First-principles data

triclinic Al₂Ga₄N₅P (P1) was studied in PBEsol, where its energy relative to the composition-weighted average of Ga₆PN₅ and Al₆PN₅ in their Cm forms equals 15.81 meV atom⁻¹.